First-principles data

Within r2SCAN+rVV10//rev-vdW-DF2, the reaction C2* → 2 C* on Rh(211) (remark: not checked against measurements; the slab's lower magnetic state isn't used) is found to have a surface reaction energy ΔE, each adsorbate in its own cell of -0.72 eV.
An In atom (bonded to 6 O at 2.07 to 2.37 Å) in In2O3 in the amorphous state (defect-free, quenched sample 2) was studied in HSE06 on r2SCAN geometries (remark: such values missed their lab check, which had only other elements; a learned potential made the glass), where its ¹¹⁵In NQCC (C_Q) equals 126 MHz.
Within r2SCAN+rVV10//rev-vdW-DF2, the reaction RuO(tmm)* → Ru(tmm)* + O* on Ru(10-15) (tmm: trimethylenemethane) (remark: the same calculation in rev-vdW-DF2 missed its lab check) is found to have a barrier height from the adsorbed reactant to the transition state of 0.86 eV.
Nickel diffusion by exchange with a vacancy in Hf1 N1 (space group Fm-3m, No. 225) (on N's site, paired with a vacancy of N) was studied in optB86b-vdW on r2SCAN geometries (remark: not checked against measurements; activation energies built on it missed their lab check), where its migration barrier in all three dimensions equals 3.14 eV and its energy of the highest solute–vacancy exchange transition state above the lowest-energy solute–vacancy pair equals 3.14 eV.
Within DD-r2SCAN, a nitrogen self-interstitial in beta-Si3N4 (in its lowest form at each charge) (remark: not checked against measurements) is found to have a defect relaxation volume for q = 0 of 11.3 Å^3.
the O-site N dopant in a-InGaZnO4 (at an O site originally bonded to Ga at 1.85 Å, Zn at 2.05 Å, In at 2.16 Å, In at 2.55 Å) was studied in HSE (remark: a learned potential made the glass; not checked against measurements, and a related check on crystals missed; one site in one model), where its O vacancy filling energy relative to ½N2 (q = 0 empty, q = -1 filled, E_F at the CBM, negative if exothermic) equals 0.01 eV and its O vacancy filling energy relative to ½N2 (q = +2 empty, q = -1 filled, E_F at the CBM, negative if exothermic) equals 0.03 eV.
Rh_Ir in Ir(111) (site depth 4.4 Å) was studied in rev-vdW-DF2 (remark: this method missed its lab check on pure metals), where its substitutional formation energy E_form (Rh supplied by solid rhodium, Ir removed to solid iridium) equals -0.09 eV.
Within r2SCAN+rVV10, an orthorhombic (Pca2_1) Hf0.5Zr0.5O2(001) ferroelectric capacitor with Mo(110) electrodes at zero bias (8 cation planes thick, ordered alloy, bcc Mo strained to fit the film, single domain, polarization counted from cubic fluorite, with Si in place of all the outermost cations at its top interface, polarized away from the top interface, planes counted from the interface that the polarization points away from) (remark: not checked against measurements) is found to have a PDOS of cation plane 7 at the Fermi level of 0.0078 per eV per cation and a PDOS of cation plane 8 at the Fermi level of 0.15 per eV per cation.